compound; symmetry; system; functional; remark; ΔE_sub [eV]
WH; No. 164; molybdenum-on-tungsten substitution (Mo(W)), 1 in 18; MS0; doubtful: it includes the strain energy of another functional's geometry; -0.36